AM05 gives the (100) face of monoclinic WMoSi4 in No. 12 (thickness t = 7.8 Å) a work function Φ of 4.36 eV.
DFT-LDA gives an isolated sheet of 2H-SnS2 in No. 164 (2 layers thick) a calculated direct band gap of 1.626 eV. In the lab, bulk SnS2 (CdI2 type, P-3m1) shows a smallest direct gap of 2.88 eV (single crystal, forbidden direct transitions, optical absorption).
DFT-LDA gives the H_i^0 defect in tetragonal Fe2Co3Ni3 in No. 115 (32-atom simulation cell) a largest host-atom relaxation distance of 0.060 Å.
GGA-PBE gives a neutral Ge vacancy in Si7Ge in P-43m (32-atom cell, Si-rich) a ΔEf of 3.71 eV.
DFT-LDA gives the Nb_Al^0 defect (next to 8 Al, 3 Nb and 1 Ti) in monoclinic TiNbAl6 in No. 12 (24-atom simulation cell) a mean outward relaxation of the nearest neighbours around the defect of 0.003 Å and a largest host-atom relaxation distance of 0.060 Å.
GGA-PBE gives the (11-20) face of rhombohedral BaHgO2 in No. 166 (thickness t = 6.3 Å) a calculated electronic band gap of 1.82 eV.
GGA-PBE predicts that trigonal GaAl5As6 in No. 156 has a lattice parameter a of 4.061 Å and a lattice parameter c of 19.87 Å.
r²SCAN gives the Al_Ni^0 defect in trigonal NiCuAl in No. 156 (27 atoms per supercell, pure elements as reference) a ΔEf of -0.53 eV.